Simulation summary

r2SCAN + spin-orbit coupling gives electrons in MgIn2O4 [P4122] a Seebeck coefficient S at T = 300 K and doping concentration 1e+18 cm⁻³ of -316 μV K⁻¹, a Seebeck coefficient S at T = 300 K and doping concentration 1e+19 cm⁻³ of -138 μV K⁻¹ and a Seebeck coefficient S at T = 300 K and doping concentration 1e+20 cm⁻³ of -37 μV K⁻¹. r2SCAN + spin-orbit coupling gives free carriers (electrons) in orthorhombic GaAgSeS [I2₁2₁2₁] a Seebeck coefficient S at T = 300 K and doping concentration 1e+18 cm⁻³ of -249 μV K⁻¹, a Seebeck coefficient S at T = 300 K and doping concentration 1e+19 cm⁻³ of -92 μV K⁻¹ and a Seebeck coefficient S at T = 300 K and doping concentration 1e+20 cm⁻³ of -25 μV K⁻¹. HSE06 + spin-orbit coupling gives electrons in ScInS2 [R3m] a Seebeck coefficient S at T = 300 K and doping concentration 1e+18 cm⁻³ of -535 μV K⁻¹, a Seebeck coefficient S at T = 300 K and doping concentration 1e+19 cm⁻³ of -338 μV K⁻¹, a Seebeck coefficient S at T = 300 K and doping concentration 1e+20 cm⁻³ of -160 μV K⁻¹ and a Seebeck coefficient S at T = 300 K and doping concentration 1e+21 cm⁻³ of -74 μV K⁻¹. HSE06 + spin-orbit coupling gives holes in triclinic Sr₂P₄O₁₂·6H₂O [P1̄] (remark: The holes are so heavy that they may hop rather than move in bands, which the calculation assumes) a Seebeck coefficient S at T = 300 K and doping concentration 1e+18 cm⁻³ of 708 μV K⁻¹, a Seebeck coefficient S at T = 300 K and doping concentration 1e+19 cm⁻³ of 509 μV K⁻¹, a Seebeck coefficient S at T = 300 K and doping concentration 1e+20 cm⁻³ of 312 μV K⁻¹ and a Seebeck coefficient S at T = 300 K and doping concentration 1e+21 cm⁻³ of 125 μV K⁻¹.